Relaxed structures from a DFT study of these cases:
- tricarbonyl(trimethylenemethane)ruthenium adsorbed on a full inhibitor layer of butanethiol (bound by BuSH → C4H9S* + ½ H2; 5.0 per nm²) on Mo(110), with half a layer of O in threefold hollows (2×1)
- the reaction Ru(tmm)(CO)3 → Ru(tmm)(CO)2* + CO* (Ru(tmm)(CO)3 = tricarbonyl(trimethylenemethane)ruthenium) at a full inhibitor layer of butanethiol (bound by BuSH → C4H9S* + ½ H2; 5.0 per nm²) on Mo(110), with half a layer of O in threefold hollows (2×1)
- the reaction [C4H9S]* + Ru(tmm)(CO)3 → [C4H9S]Ru(tmm)(CO)2* + CO (Ru(tmm)(CO)3 = tricarbonyl(trimethylenemethane)ruthenium) at a full inhibitor layer of butanethiol (bound by BuSH → C4H9S* + ½ H2; 5.0 per nm²) on Mo(110), with half a layer of O in threefold hollows (2×1)
- the reaction Ru(tmm)(CO)3 → RuC6H6O2* + CO* (Ru(tmm)(CO)3 = tricarbonyl(trimethylenemethane)ruthenium) at a full inhibitor layer of butanethiol (bound by BuSH → C4H9S* + ½ H2; 5.0 per nm²) on Mo(110), with half a layer of O in threefold hollows (2×1)
- tricarbonyl(trimethylenemethane)ruthenium adsorbed on a full inhibitor layer of butanethiol (bound by BuSH → C4H9S* + ½ H2; 5.0 per nm²), less one molecule per cell, on Mo(110), with half a layer of O in threefold hollows (2×1)
- the reaction Ru(tmm)(CO)3 → RuC6H6O2* + CO* (Ru(tmm)(CO)3 = tricarbonyl(trimethylenemethane)ruthenium) at a full inhibitor layer of butanethiol (bound by BuSH → C4H9S* + ½ H2; 5.0 per nm²), less one molecule per cell, on Mo(110), with half a layer of O in threefold hollows (2×1)
- the reaction [C4H9S]* + Ru(tmm)(CO)3 → [C4H9S]Ru(tmm)(CO)2* + CO (Ru(tmm)(CO)3 = tricarbonyl(trimethylenemethane)ruthenium) at a full inhibitor layer of butanethiol (bound by BuSH → C4H9S* + ½ H2; 5.0 per nm²), less one molecule per cell, on Mo(110), with half a layer of O in threefold hollows (2×1)

They can include metastable forms and reference structures, such as a clean host or a free molecule. Learned potentials proposed many of the starting structures, and made any amorphous part.

A slab (C39H78Mo104O16RuS8), relaxed in r2SCAN+rVV10 with the first 52 atoms held:
246
Lattice="13.7045 0 0 -5.4097 13.2607 0 0 0 30" pbc="T T F"
Mo 2.164 0.51 6
Mo 9.016 0.51 6
Mo -0.361 1.53 6
Mo 6.492 1.53 6
Mo 3.967 2.55 6
Mo 10.819 2.55 6
Mo 1.443 3.57 6
Mo 8.295 3.57 6
Mo -1.082 4.59 6
Mo 5.77 4.59 6
Mo 3.246 5.61 6
Mo 10.098 5.61 6
Mo 0.721 6.63 6
Mo 7.573 6.63 6
Mo -1.803 7.65 6
Mo 5.049 7.65 6
Mo 2.525 8.671 6
Mo 9.377 8.671 6
Mo 0 9.691 6
Mo 6.852 9.691 6
Mo -2.525 10.711 6
Mo 4.328 10.711 6
Mo 1.803 11.731 6
Mo 8.655 11.731 6
Mo -0.721 12.751 6
Mo 6.131 12.751 6
Mo 0 0 8.223
Mo 6.852 0 8.223
Mo 4.328 1.02 8.223
Mo 11.18 1.02 8.223
Mo 1.803 2.04 8.223
Mo 8.655 2.04 8.223
Mo -0.721 3.06 8.223
Mo 6.131 3.06 8.223
Mo 3.606 4.08 8.223
Mo 10.459 4.08 8.223
Mo 1.082 5.1 8.223
Mo 7.934 5.1 8.223
Mo -1.443 6.12 8.223
Mo 5.41 6.12 8.223
Mo 2.885 7.14 8.223
Mo 9.737 7.14 8.223
Mo 0.361 8.161 8.223
Mo 7.213 8.161 8.223
Mo -2.164 9.181 8.223
Mo 4.688 9.181 8.223
Mo 2.164 10.201 8.223
Mo 9.016 10.201 8.223
Mo -0.361 11.221 8.223
Mo 6.492 11.221 8.223
Mo -2.885 12.241 8.223
Mo 3.967 12.241 8.223
Mo 2.186 0.492 10.421
Mo 9.038 0.534 10.448
Mo -0.349 1.529 10.43
Mo 1.469 3.541 10.442
Mo 8.326 3.576 10.422
Mo 5.772 4.591 10.416
Mo 3.272 5.613 10.428
Mo 0.732 6.612 10.427
Mo 6.878 9.696 10.427
Mo 4.345 10.716 10.429
Mo 1.821 11.734 10.413
Mo 8.679 11.728 10.431
Mo -0.713 12.735 10.437
Mo 6.512 1.527 10.467
Mo 3.983 2.549 10.47
Mo 10.834 2.557 10.462
Mo -1.058 4.588 10.498
Mo 10.145 5.627 10.484
Mo 7.579 6.624 10.466
Mo -1.803 7.635 10.457
Mo 5.07 7.672 10.46
Mo 2.546 8.67 10.469
Mo 9.385 8.671 10.457
Mo 0.01 9.67 10.459
Mo -2.515 10.702 10.499
Mo 6.155 12.762 10.499
Mo 6.85 0.036 12.634
Mo 1.798 2.058 12.628
Mo 7.904 5.113 12.607
Mo 0.365 8.241 12.616
Mo 4.868 9.227 12.637
Mo 6.492 11.268 12.642
Mo 0.195 0.017 12.673
Mo 4.328 1.046 12.697
Mo 11.323 1.063 12.731
Mo 8.76 2.046 12.674
Mo 6.271 3.107 12.664
Mo -0.702 3.151 12.688
Mo 3.712 4.093 12.652
Mo 1.279 5.148 12.657
Mo 5.383 6.13 12.698
Mo 9.845 7.13 12.663
Mo 2.885 7.184 12.658
Mo 7.273 8.187 12.73
Mo -2.161 9.201 12.703
Mo 2.246 10.264 12.653
Mo -0.18 11.277 12.687
Mo -2.808 12.247 12.685
Mo 3.949 12.274 12.694
Mo 10.448 4.082 12.751
Mo 8.95 10.187 12.757
Mo -1.261 6.176 12.862
O 5.998 1.461 13.808
O 3.341 2.44 13.819
O 0.977 3.486 13.792
O 9.408 5.497 13.822
O 7.023 6.503 13.804
O 4.489 7.608 13.826
O 1.963 8.611 13.771
O -0.51 9.611 13.828
O -3.113 10.632 13.826
O 5.576 12.663 13.801
O 8.375 0.401 13.853
O -1.632 4.474 13.908
O 8.064 11.668 13.858
S 13.016 1.286 14.59
S 5.198 4.482 14.559
S -2.446 7.435 14.604
S 3.687 10.712 14.562
S -1.218 12.576 14.551
S 9.921 2.663 14.714
S 0.553 6.287 14.687
S 8.392 8.867 14.787
H 6.126 9.516 15.415
H 7.625 2.615 15.484
H 1.477 10.473 15.509
H 3.036 4.111 15.576
H 8.349 4.233 15.604
H 6.346 12.833 15.699
C 8.509 3.17 15.802
C 2.382 10.978 15.849
H -2.808 11.315 15.835
H 0.506 4.181 15.866
H 10.832 5.497 15.931
C 7.093 9.519 15.923
H 2.22 12.058 15.852
C 4.044 4.217 15.981
H 9.468 6.626 15.971
C 12.365 0.396 16.066
H 4.605 2.149 16.1
C 0.175 5.189 16.123
C 10.551 6.545 16.062
H 7.37 10.554 16.127
C -1.988 11.973 16.126
H -0.907 5.16 16.243
H 7.186 6.75 16.206
H 5.557 7.296 16.442
H 3.761 8.628 16.445
H -0.597 10.377 16.414
H -5.004 12.467 16.406
H 11.722 1.124 16.561
H 4.107 5.136 16.571
H -2.381 12.868 16.616
H 9.373 0.839 16.837
H 6.862 0.929 16.775
C 4.448 2.993 16.78
H 2.06 8.473 16.779
C 6.535 7.245 16.934
C -0.959 11.248 16.973
C 8.072 13.169 16.966
H 1.962 5.735 17.188
C 7.04 8.664 17.182
C 2.987 8.912 17.166
C 2.842 10.427 17.181
H -0.094 11.898 17.152
H 0.421 0.74 17.275
H 2.468 2.331 17.252
C 8.856 2.89 17.253
H 5.404 3.178 17.284
C 0.878 5.749 17.35
C -2.652 7.146 17.356
H -1.557 7.193 17.364
H -3.007 8.181 17.426
H 9.84 3.318 17.469
H 0.612 6.804 17.484
H 3.786 10.901 17.481
C 8.825 1.402 17.602
H 8.034 8.629 17.649
C 7.406 0.858 17.722
C 3.368 2.64 17.799
H 8.138 3.428 17.886
H 6.379 9.168 17.902
H 2.095 10.71 17.935
H 6.744 11.743 17.885
H 6.097 5.4 17.996
H 2.001 13.068 18.023
H -2.414 10.155 18.113
H 4.184 0.676 18.23
C 6.448 6.414 18.207
C 7.494 12.477 18.201
C -1.544 10.791 18.306
O 12.185 2.586 18.428
H 3.09 3.538 18.364
H 9.075 11.022 18.447
H 9.352 1.245 18.548
H 6.841 1.416 18.473
H 0.756 3.917 18.47
H 10.935 5.322 18.49
H 9.466 6.27 18.507
H 3.443 7.271 18.514
C 3.306 8.353 18.542
C 0.538 4.979 18.621
C 10.557 6.35 18.558
H -0.133 9.17 18.599
H 7.423 6.324 18.693
C 3.805 1.549 18.766
H -0.541 5.044 18.795
H 6.956 13.215 18.807
H 5.765 6.859 18.934
H 4.224 8.793 18.943
H -1.916 11.658 18.863
C 8.563 11.787 19.036
C -0.529 10.03 19.149
H 2.502 8.568 19.251
H 2.981 1.224 19.404
H 4.609 1.904 19.416
H 0.317 10.671 19.414
H -4.384 12.501 19.373
C 11.731 2.614 19.478
H 2.367 5.428 19.701
C 1.285 5.497 19.841
C -2.734 6.972 19.884
H 8.139 11.301 19.918
H 1.049 6.548 20.029
H -1.646 7.003 19.983
H -3.102 7.999 19.96
H -0.97 9.661 20.076
H 5.066 13.175 20.332
O 8.438 4.181 20.549
H 1.028 4.932 20.738
H 10.573 6.414 20.733
C 9.394 3.598 20.785
C 10.045 0.542 21.103
H 8.964 0.543 21.165
Ru 10.961 2.589 21.225
H 12.69 0.315 21.323
C 11.96 4.045 21.96
C 12.216 0.936 22.074
C 10.807 0.802 22.284
O -1.146 4.889 22.449
H 12.841 1.241 22.904
C 10.233 1.76 23.178
H 9.157 1.787 23.29
H 10.81 2.086 24.034

A slab (C39H78Mo104O16RuS8), relaxed in r2SCAN+rVV10 with the first 52 atoms held:
246
Lattice="13.7045 0 0 -5.4097 13.2607 0 0 0 30" pbc="T T F"
Mo 2.164 0.51 6
Mo 9.016 0.51 6
Mo -0.361 1.53 6
Mo 6.492 1.53 6
Mo 3.967 2.55 6
Mo 10.819 2.55 6
Mo 1.443 3.57 6
Mo 8.295 3.57 6
Mo -1.082 4.59 6
Mo 5.77 4.59 6
Mo 3.246 5.61 6
Mo 10.098 5.61 6
Mo 0.721 6.63 6
Mo 7.573 6.63 6
Mo -1.803 7.65 6
Mo 5.049 7.65 6
Mo 2.525 8.671 6
Mo 9.377 8.671 6
Mo 0 9.691 6
Mo 6.852 9.691 6
Mo -2.525 10.711 6
Mo 4.328 10.711 6
Mo 1.803 11.731 6
Mo 8.655 11.731 6
Mo -0.721 12.751 6
Mo 6.131 12.751 6
Mo 0 0 8.223
Mo 6.852 0 8.223
Mo 4.328 1.02 8.223
Mo 11.18 1.02 8.223
Mo 1.803 2.04 8.223
Mo 8.655 2.04 8.223
Mo -0.721 3.06 8.223
Mo 6.131 3.06 8.223
Mo 3.606 4.08 8.223
Mo 10.459 4.08 8.223
Mo 1.082 5.1 8.223
Mo 7.934 5.1 8.223
Mo -1.443 6.12 8.223
Mo 5.41 6.12 8.223
Mo 2.885 7.14 8.223
Mo 9.737 7.14 8.223
Mo 0.361 8.161 8.223
Mo 7.213 8.161 8.223
Mo -2.164 9.181 8.223
Mo 4.688 9.181 8.223
Mo 2.164 10.201 8.223
Mo 9.016 10.201 8.223
Mo -0.361 11.221 8.223
Mo 6.492 11.221 8.223
Mo -2.885 12.241 8.223
Mo 3.967 12.241 8.223
Mo 2.187 0.498 10.408
Mo -0.359 1.523 10.428
Mo 1.475 3.542 10.428
Mo 8.318 3.57 10.424
Mo 5.772 4.575 10.417
Mo 3.27 5.619 10.42
Mo 0.736 6.623 10.418
Mo 5.075 7.654 10.429
Mo 6.87 9.688 10.439
Mo 4.356 10.716 10.432
Mo 1.809 11.727 10.434
Mo 8.674 11.716 10.417
Mo 9.059 0.518 10.486
Mo 6.503 1.528 10.457
Mo 10.829 2.541 10.469
Mo 3.984 2.554 10.462
Mo -1.051 4.585 10.478
Mo 10.138 5.629 10.477
Mo 7.58 6.618 10.469
Mo -1.807 7.636 10.454
Mo 2.567 8.683 10.478
Mo 9.389 8.666 10.454
Mo 0.008 9.687 10.486
Mo -2.52 10.71 10.47
Mo -0.726 12.741 10.454
Mo 6.171 12.75 10.5
Mo 0.175 0.004 12.646
Mo 6.847 0.075 12.613
Mo 1.79 2.039 12.61
Mo -0.669 3.175 12.625
Mo 3.685 4.087 12.645
Mo 7.899 5.104 12.628
Mo 9.802 7.085 12.646
Mo 2.899 7.193 12.63
Mo 0.381 8.259 12.581
Mo 4.295 1 12.723
Mo 8.679 2.098 12.677
Mo 6.247 3.079 12.676
Mo 10.478 4.084 12.71
Mo 1.281 5.179 12.654
Mo 5.38 6.123 12.689
Mo 7.265 8.178 12.723
Mo -2.159 9.164 12.728
Mo 4.864 9.224 12.703
Mo 8.966 10.19 12.733
Mo 2.335 10.29 12.723
Mo 6.483 11.294 12.659
Mo -2.827 12.218 12.652
Mo 3.986 12.341 12.656
Mo 11.377 1.132 12.849
Mo -1.213 6.156 12.857
Mo -0.187 11.253 12.858
O 0.981 3.48 13.748
O 8.412 0.415 13.817
O 5.947 1.455 13.822
O 3.312 2.45 13.815
O 9.417 5.449 13.841
O 7.007 6.509 13.815
O 4.48 7.551 13.842
O 1.928 8.578 13.751
O -3.117 10.621 13.835
O -1.623 4.451 13.884
O -0.541 9.541 13.874
O 8.079 11.652 13.853
O 5.558 12.644 13.862
C 1.085 11.734 14.316
S -2.402 7.465 14.434
S 5.151 4.5 14.515
S 13.131 1.243 14.625
S 10.109 2.499 14.578
S -1.529 12.746 14.627
S 8.478 8.807 14.721
S 3.95 10.353 14.698
S 0.611 6.184 14.777
H 3.135 8.242 15.527
O 1.407 11.933 15.454
H -3.8 12.52 15.47
H 6.747 10.251 15.653
H 9.451 4.388 15.81
O 7.379 2.887 15.935
H 1.144 4.118 15.866
H 11.202 4.139 15.862
H -0.582 4.381 15.871
H 3.338 5.22 15.893
C -2.856 12.825 15.924
C 10.235 3.663 16.018
C 3.18 9.237 15.959
C 7.287 9.367 16.001
H 7.516 12.51 15.958
H 11.475 0.251 16.053
C 12.564 0.272 16.089
H 3.649 3.471 16.063
C 4.11 4.461 16.05
C 0.375 4.868 16.053
H 6.577 8.541 16.091
H 2.157 9.603 16.076
H 2.51 0.626 16.181
C -2.579 7.243 16.234
C 7.208 1.802 16.289
H -2.316 6.2 16.425
H 10.066 7.394 16.45
H -1.86 9.227 16.618
H -0.632 7.999 16.717
H -2.757 10.92 16.886
H 3.853 11.956 16.891
C -1.675 8.211 16.971
H 4.921 8.796 17.128
C -2.49 11.955 17.117
Ru 6.886 0.183 17.155
H 5.409 5.726 17.212
H 8.617 10.539 17.213
H 0.492 0.909 17.336
C 13.104 0.942 17.338
H 12.849 2.006 17.317
H 5.781 4.015 17.312
C 4.955 4.729 17.282
C 3.914 9.183 17.281
C 8.035 9.615 17.304
H -1.405 11.969 17.272
C 10.126 3.054 17.395
H 9.69 0.377 17.489
C 5.175 0.836 17.496
H 9.203 2.487 17.489
C 0.487 5.441 17.453
H 8.751 5.544 17.52
H 8.764 8.811 17.461
C 3.596 12.804 17.513
H 10.951 2.361 17.567
H 1.424 6 17.551
H -0.314 6.158 17.641
H 4.02 10.167 17.742
O 4.246 1.439 17.837
H 3.163 7.249 17.786
H 1.853 10.765 18.045
C 3.156 8.253 18.223
H 1.214 3.61 18.331
H 11.04 4.778 18.328
H 2.105 8.558 18.257
H -4.26 12.209 18.317
H -0.521 3.815 18.427
H 6.368 10.46 18.388
C -3.189 12.407 18.397
H 2.328 0.229 18.493
C 10.149 4.154 18.465
C 0.429 4.352 18.518
C 8.896 5.024 18.47
C -1.894 8.122 18.481
C 7.118 9.673 18.521
H 11.474 0.346 18.618
C 12.568 0.307 18.617
H 3.595 3.668 18.564
H 8.005 4.416 18.643
C 4.15 4.608 18.575
H 3.409 5.409 18.628
H 6.561 8.733 18.578
C 1.691 11.691 18.581
H 7.408 12.502 18.622
C 2.716 12.677 18.625
H -2.849 8.599 18.73
H -2 7.072 18.781
H -0.546 9.767 18.885
C 7.642 0.699 19.1
H 8.334 1.534 19.129
H 0.159 8.172 19.148
H 8.945 5.779 19.258
C -0.754 8.762 19.258
H 10.264 3.678 19.445
H 0.965 11.665 19.385
H 4.758 7.866 19.638
C 3.724 8.218 19.633
H -2.747 10.657 19.607
C -2.633 11.741 19.646
H 5.722 3.786 19.812
C 5.049 4.648 19.803
H 5.666 5.551 19.815
C 7.874 9.883 19.825
H 8.41 10.834 19.831
H -1.567 11.96 19.755
H 6.892 0.703 19.883
H 0.492 0.971 19.892
C 13.103 0.975 19.876
H 12.779 2.017 19.931
C 0.561 4.914 19.926
H 1.505 5.452 20.046
H 8.613 9.091 19.98
H -0.248 5.618 20.143
H 3.71 9.216 20.079
H 3.147 7.553 20.28
H -0.978 8.838 20.324
H -3.142 12.096 20.544
H 0.529 4.124 20.679
H 4.467 4.629 20.727
H 7.196 9.878 20.68
H 12.75 0.469 20.776

A slab (C39H78Mo104O16RuS8), relaxed in r2SCAN+rVV10 with the first 52 atoms held:
246
Lattice="13.7045 0 0 -5.4097 13.2607 0 0 0 30" pbc="T T F"
Mo 2.164 0.51 6
Mo 9.016 0.51 6
Mo -0.361 1.53 6
Mo 6.492 1.53 6
Mo 3.967 2.55 6
Mo 10.819 2.55 6
Mo 1.443 3.57 6
Mo 8.295 3.57 6
Mo -1.082 4.59 6
Mo 5.77 4.59 6
Mo 3.246 5.61 6
Mo 10.098 5.61 6
Mo 0.721 6.63 6
Mo 7.573 6.63 6
Mo -1.803 7.65 6
Mo 5.049 7.65 6
Mo 2.525 8.671 6
Mo 9.377 8.671 6
Mo 0 9.691 6
Mo 6.852 9.691 6
Mo -2.525 10.711 6
Mo 4.328 10.711 6
Mo 1.803 11.731 6
Mo 8.655 11.731 6
Mo -0.721 12.751 6
Mo 6.131 12.751 6
Mo 0 0 8.223
Mo 6.852 0 8.223
Mo 4.328 1.02 8.223
Mo 11.18 1.02 8.223
Mo 1.803 2.04 8.223
Mo 8.655 2.04 8.223
Mo -0.721 3.06 8.223
Mo 6.131 3.06 8.223
Mo 3.606 4.08 8.223
Mo 10.459 4.08 8.223
Mo 1.082 5.1 8.223
Mo 7.934 5.1 8.223
Mo -1.443 6.12 8.223
Mo 5.41 6.12 8.223
Mo 2.885 7.14 8.223
Mo 9.737 7.14 8.223
Mo 0.361 8.161 8.223
Mo 7.213 8.161 8.223
Mo -2.164 9.181 8.223
Mo 4.688 9.181 8.223
Mo 2.164 10.201 8.223
Mo 9.016 10.201 8.223
Mo -0.361 11.221 8.223
Mo 6.492 11.221 8.223
Mo -2.885 12.241 8.223
Mo 3.967 12.241 8.223
Mo 2.185 0.499 10.406
Mo -0.362 1.526 10.428
Mo 6.506 1.515 10.444
Mo 1.474 3.545 10.43
Mo 8.32 3.569 10.425
Mo 5.777 4.571 10.412
Mo 3.265 5.615 10.416
Mo 0.734 6.625 10.422
Mo 5.077 7.646 10.438
Mo 6.871 9.686 10.436
Mo 4.356 10.714 10.431
Mo 1.812 11.723 10.434
Mo 8.673 11.718 10.416
Mo -0.724 12.74 10.45
Mo 9.062 0.515 10.487
Mo 10.829 2.542 10.472
Mo 3.992 2.555 10.463
Mo -1.053 4.588 10.485
Mo 10.136 5.629 10.478
Mo 7.585 6.617 10.468
Mo -1.809 7.637 10.458
Mo 2.567 8.679 10.479
Mo 9.39 8.666 10.454
Mo 0.01 9.686 10.487
Mo -2.52 10.711 10.472
Mo 6.171 12.751 10.499
Mo 0.165 0.023 12.646
Mo 6.847 0.075 12.616
Mo 1.786 2.049 12.608
Mo -0.67 3.184 12.631
Mo 3.694 4.086 12.64
Mo 7.908 5.104 12.633
Mo 2.898 7.195 12.63
Mo 0.377 8.266 12.59
Mo -2.828 12.225 12.639
Mo 4.299 1.011 12.711
Mo 8.673 2.097 12.672
Mo 6.263 3.072 12.673
Mo 10.486 4.095 12.719
Mo 1.286 5.174 12.65
Mo 5.384 6.136 12.66
Mo 9.808 7.085 12.662
Mo 7.278 8.178 12.716
Mo -2.167 9.161 12.73
Mo 4.856 9.246 12.697
Mo 8.956 10.189 12.729
Mo 2.341 10.292 12.737
Mo 6.478 11.303 12.657
Mo 3.986 12.348 12.656
Mo -0.197 11.26 12.849
Mo 11.385 1.135 12.872
Mo -1.23 6.173 12.869
O 8.406 0.416 13.82
O 5.941 1.451 13.83
O 3.309 2.451 13.807
O 0.982 3.488 13.761
O 6.999 6.509 13.803
O 4.497 7.551 13.819
O 1.934 8.581 13.757
O -3.125 10.627 13.818
O 8.085 11.662 13.842
O -1.616 4.459 13.901
O 9.416 5.447 13.862
O -0.551 9.55 13.871
O 5.555 12.638 13.875
C 1.105 11.694 14.303
S 10.113 2.498 14.542
S 5.223 4.4 14.485
S -2.42 7.487 14.483
S -1.494 12.74 14.6
S 13.138 1.239 14.653
S 0.578 6.244 14.716
S 8.436 8.821 14.747
S 3.945 10.327 14.718
H -3.805 12.594 15.35
H 3.226 8.169 15.549
O 1.399 11.873 15.452
H 6.22 8.786 15.631
H 6.863 10.434 15.583
H 0.369 4.036 15.687
H 11.277 3.986 15.922
C 7.093 9.402 15.854
C -2.847 12.704 15.858
H 3.42 3.865 15.99
H 9.518 4.285 15.955
C 3.227 9.166 15.981
H 7.606 12.493 15.978
H 11.541 0.189 16.118
C 12.631 0.243 16.126
H 4.775 2.74 16.113
O 7.346 2.756 16.089
C 10.296 3.528 16.063
C 4.506 3.797 16.073
C 0.228 5.047 16.07
H 2.188 9.487 16.094
H 2.614 0.426 16.329
H -0.822 5.172 16.341
C -2.679 7.208 16.276
H -2.82 10.628 16.331
C 7.114 1.675 16.421
H 10.989 6.123 16.39
H 10.038 7.618 16.494
H -0.601 7.631 16.688
C -2.618 11.575 16.844
H 2.174 5.391 16.93
H 3.788 11.867 16.893
H 6.148 4.805 17.03
C -1.585 7.85 17.113
H -1.689 8.938 17.076
Ru 6.803 0.018 17.238
C 5.086 4.614 17.215
H 4.6 5.597 17.235
H 4.975 8.785 17.169
H -1.569 11.553 17.159
H 0.585 0.862 17.344
H 10.938 1.928 17.31
H -0.744 1.985 17.349
C 10.218 2.742 17.35
C 1.128 5.353 17.254
H 8.069 7.188 17.258
C 3.964 9.16 17.307
C 7.512 9.271 17.31
C 13.197 0.915 17.367
H 8.528 9.659 17.43
H 9.233 2.296 17.455
H 9.627 0.252 17.572
H 0.903 6.351 17.642
C 3.532 12.681 17.556
C 5.053 0.437 17.733
H 4.059 10.162 17.729
H -4.568 11.644 17.726
H 6.424 7.465 17.759
C 7.444 7.853 17.865
H 6.864 9.921 17.914
H 3.316 7.221 17.99
H 1.829 10.597 18.017
H 1.452 3.384 18.065
H 9.31 5.356 18.054
C -3.529 11.737 18.054
O 4.083 0.792 18.259
C 3.246 8.264 18.315
H 2.178 8.505 18.316
H 11.468 4.117 18.448
C 0.971 4.32 18.368
H -0.092 4.081 18.491
H -3.419 12.749 18.451
H 5.539 3.005 18.554
C 10.505 3.609 18.575
C 4.932 3.915 18.561
H -1.465 6.282 18.583
C -1.654 7.362 18.558
C 1.651 11.497 18.589
C 12.681 0.31 18.67
H 11.591 0.401 18.712
H 3.898 3.583 18.694
C 2.661 12.499 18.668
H 7.478 12.496 18.688
H -3.25 9.713 18.786
C 9.412 4.628 18.862
H -2.674 7.493 18.938
H 8.444 4.13 18.975
C 7.571 0.496 19.188
H 8.248 1.343 19.225
H 0.362 7.883 19.167
C -3.235 10.739 19.16
C 7.864 7.806 19.327
H 10.623 2.948 19.441
H 8.905 8.113 19.448
H -0.819 9.16 19.433
H 0.924 11.428 19.388
C -0.668 8.08 19.469
H 2.564 5.144 19.591
H 6.406 5.089 19.623
H -2.245 10.922 19.585
C 1.531 4.807 19.698
C 5.356 4.805 19.719
H 4.773 5.73 19.747
H 4.871 8.181 19.749
C 3.804 8.419 19.722
H 9.617 5.183 19.778
H 7.758 6.809 19.752
H 0.686 0.881 19.88
C 13.302 0.98 19.889
H -0.633 2.049 19.904
H 7.255 8.49 19.925
H 6.833 0.468 19.982
H -3.965 10.808 19.97
H 0.95 5.651 20.076
H 3.684 9.448 20.071
H 3.298 7.761 20.432
H 1.515 4.019 20.454
H -0.776 7.758 20.507
H 5.231 4.302 20.68
H 12.932 0.545 20.818
